Calculated properties

formula	symmetry	theory	result
trigonal B14 Cd1 Sb1 Ti8	No. 156	r2SCAN	magnetization M 0.00 Bohr magnetons per atom
orthorhombic lanthanum dysprosium oxide	No. 62	r2SCAN	density ρ 7.60 g/cm3; E_hull (compound itself excluded from the hull) 18 meV per atom